{"compound": "SrPd2Sb", "space_group": "Pnma", "method": "MS-PBEl", "D(E) averaged from about 0.4 eV below to about 0.4 eV above E_F [states/eV per atom]": 0.321}
{"compound": "C1 Ge3 Sn2", "space_group": "Cm, No. 8", "method": "r2SCAN+SOC", "D(E) averaged from about 0.4 eV below to about 0.4 eV above E_F [states/eV per atom]": 0.057}
{"compound": "TaCr3Al2C2", "space_group": "P3m1", "system": "neutral C vacancy (next to 3 Cr and 3 Ta), 32-atom cell", "method": "optB88-vdW", "D(E) averaged from about 0.4 eV below to about 0.4 eV above E_F [states/eV per atom]": 0.704}
{"compound": "N8 Nb1 Ti7", "space_group": "R-3m, No. 166", "system": "substitutional Bi impurity at the Ti site (BiTi) (site 1 of 4), 14.3% Bi", "method": "HSE06", "D(E) averaged from about 0.4 eV below to about 0.4 eV above E_F [states/eV per atom]": 0.266}
{"compound": "Ru4Rh", "space_group": "P-3m1", "system": "Pt substituting for Ru (site 1 of 4), 4.17% Pt", "method": "HSE06", "D(E) averaged from about 0.4 eV below to about 0.4 eV above E_F [states/eV per atom]": 0.728}
{"compound": "Hf5 Te4", "space_group": "I4/m, No. 87", "system": "substitutional Re impurity at the Hf site (ReHf) (12-fold site), 1 in 15", "method": "HSE06", "D(E) averaged from about 0.4 eV below to about 0.4 eV above E_F [states/eV per atom]": 0.435}
{"compound": "Zr3VS8", "space_group": "R-3m", "method": "LDA", "D(E) averaged from about 0.4 eV below to about 0.4 eV above E_F [states/eV per atom]": 0.351, "spin polarisation in the vicinity of the Fermi level [%]": 73.78, "largest local spin magnetic moment μ_spin [Bohr magnetons]": 1.154}
{"compound": "ScTiNi4Ga2", "space_group": "P-6m2", "system": "neutral Ni vacancy (next to 3 Ga, 4 Ni, 3 Sc and 1 Ti), 32-atom cell", "method": "LAK", "D(E) averaged from about 0.4 eV below to about 0.4 eV above E_F [states/eV per atom]": 0.658}
{"compound": "Ni1 Ta1", "space_group": "P4/nmm, No. 129", "system": "substitutional vanadium impurity at the Ta site, 1 in 16", "method": "PBEsol", "D(E) averaged from about 0.4 eV below to about 0.4 eV above E_F [states/eV per atom]": 0.576}
{"compound": "N2 W1 Zr1", "space_group": "P-6m2, No. 187", "system": "substitutional Hf impurity at the Zr site (HfZr), 1 in 8", "method": "r2SCAN+rVV10", "remark": "doubtful", "D(E) averaged from about 0.4 eV below to about 0.4 eV above E_F [states/eV per atom]": 0.367}
{"compound": "Ti10NiSnSb4", "space_group": "C2", "method": "optPBE-vdW", "D(E) averaged from about 0.4 eV below to about 0.4 eV above E_F [states/eV per atom]": 1.083}
{"compound": "AgZn5", "space_group": "P-62m", "system": "neutral Zn-on-Ag antisite, 36-atom cell", "method": "r2SCAN", "remark": "doubtful", "D(E) averaged from about 0.4 eV below to about 0.4 eV above E_F [states/eV per atom]": 0.196}
{"compound": "Mg6ZnGa", "space_group": "C2/m", "system": "neutral C interstitial, 32-atom cell", "method": "r2SCAN", "D(E) averaged from about 0.4 eV below to about 0.4 eV above E_F [states/eV per atom]": 0.349}
{"compound": "Ga3 La2 Sn1 Zn4", "space_group": "P-4m2, No. 115", "system": "neutral Zn self-interstitial (Zn_i), 30-atom cell", "method": "LDA", "D(E) averaged from about 0.4 eV below to about 0.4 eV above E_F [states/eV per atom]": 0.260}
{"compound": "Ni1 Rh1 Sb2 Ti2", "space_group": "R3m, No. 160", "method": "TASK", "D(E) averaged from about 0.4 eV below to about 0.4 eV above E_F [states/eV per atom]": 0.807}
{"compound": "Cr1 Mo1 V2", "space_group": "Fm-3m, No. 225", "method": "HSE03", "D(E) averaged from about 0.4 eV below to about 0.4 eV above E_F [states/eV per atom]": 0.818}
{"compound": "Nb1 S1", "space_group": "P-3m1, No. 164", "system": "substitutional Mn impurity at the Nb site (MnNb), 1 in 18", "method": "r2SCAN", "D(E) averaged from about 0.4 eV below to about 0.4 eV above E_F [states/eV per atom]": 0.549, "spin polarisation in the vicinity of the Fermi level [%]": -2.15, "net spin magnetization integrated over the cell [Bohr magnetons]": 3.999, "largest local spin magnetic moment μ_spin [Bohr magnetons]": 3.839}
{"compound": "Pd1 V2", "space_group": "Fd-3m, No. 227", "system": "neutral vanadium antisite on the Pd site, 24-atom cell", "method": "r2SCAN", "D(E) averaged from about 0.4 eV below to about 0.4 eV above E_F [states/eV per atom]": 0.868}
{"compound": "N2 V1 Zr1", "space_group": "I41/amd, No. 141", "method": "TM", "remark": "not the ground state", "D(E) averaged from about 0.4 eV below to about 0.4 eV above E_F [states/eV per atom]": 0.597, "spin polarisation in the vicinity of the Fermi level [%]": 51.32, "largest local spin magnetic moment μ_spin [Bohr magnetons]": 1.553}
{"compound": "NbCr4Ga", "space_group": "F-43m", "system": "neutral Cr-on-Ga antisite, 24-atom cell", "method": "r2SCAN", "D(E) averaged from about 0.4 eV below to about 0.4 eV above E_F [states/eV per atom]": 0.696, "spin polarisation in the vicinity of the Fermi level [%]": 14.28, "net spin magnetization integrated over the cell [Bohr magnetons]": 2.231, "largest local spin magnetic moment μ_spin [Bohr magnetons]": 2.733}
{"compound": "Cu3 Pt2 Sc3", "space_group": "P-62m, No. 189", "method": "r2SCAN", "D(E) averaged from about 0.4 eV below to about 0.4 eV above E_F [states/eV per atom]": 0.646}
{"compound": "Ge2 Sn1", "space_group": "Pmm2, No. 25", "system": "neutral Ge monovacancy (VGe) (site 4 of 8), 24-atom cell", "method": "PBEsol", "D(E) averaged from about 0.4 eV below to about 0.4 eV above E_F [states/eV per atom]": 0.277}
{"compound": "Y3Fe4Si4", "space_group": "I-42m", "method": "MN15-L", "D(E) averaged from about 0.4 eV below to about 0.4 eV above E_F [states/eV per atom]": 0.783}
{"compound": "La2 Mg1 Y1", "space_group": "I-4m2, No. 119", "system": "neutral La monovacancy (VLa) (site 1 of 2), 36-atom cell", "method": "PBEsol", "D(E) averaged from about 0.4 eV below to about 0.4 eV above E_F [states/eV per atom]": 1.453}
{"compound": "Hf2 Pd1", "space_group": "Fd-3m, No. 227", "system": "neutral N at an interstitial site (N_i), 24-atom cell", "method": "PBEsol", "D(E) averaged from about 0.4 eV below to about 0.4 eV above E_F [states/eV per atom]": 1.007}
{"compound": "Nb2W2S7Se", "space_group": "P3m1", "system": "Sb substituting for S (site 7 of 7), 4.76% Sb", "method": "rev-vdW-DF2", "D(E) averaged from about 0.4 eV below to about 0.4 eV above E_F [states/eV per atom]": 0.387}
{"compound": "Cu1 Fe3 Sb12", "space_group": "R-3, No. 148", "method": "r2SCAN", "D(E) averaged from about 0.4 eV below to about 0.4 eV above E_F [states/eV per atom]": 0.399, "spin polarisation in the vicinity of the Fermi level [%]": -57.85, "largest local spin magnetic moment μ_spin [Bohr magnetons]": 0.639}
{"compound": "C4 Mo1 Ti1 Zr2", "space_group": "R3m, No. 160", "method": "r2SCAN", "D(E) averaged from about 0.4 eV below to about 0.4 eV above E_F [states/eV per atom]": 0.259}
{"compound": "Sc5 Si3", "space_group": "P63/mcm, No. 193", "system": "substitutional Rh impurity at the Sc site (RhSc) (8-fold site), 1 in 20", "method": "HISS", "D(E) averaged from about 0.4 eV below to about 0.4 eV above E_F [states/eV per atom]": 0.425}
{"compound": "NiAs-type AuSn", "system": "substitutional Ni impurity at the Au site (NiAu), 1 in 16", "method": "MS-PBEl", "remark": "doubtful", "D(E) averaged from about 0.4 eV below to about 0.4 eV above E_F [states/eV per atom]": 0.315}
{"compound": "Al3 Ni2 Pd1 Zr3", "space_group": "P-62m, No. 189", "method": "WC", "D(E) averaged from about 0.4 eV below to about 0.4 eV above E_F [states/eV per atom]": 0.567}
{"compound": "O8 Rb1", "space_group": "C2/m, No. 12", "system": "neutral O monovacancy (VO) (3-fold site), 36-atom cell", "method": "HISS", "remark": "doubtful: the average over energy may be far from the value at the Fermi level itself, and can even change the other way", "D(E) averaged from about 0.4 eV below to about 0.4 eV above E_F [states/eV per atom]": 0.175}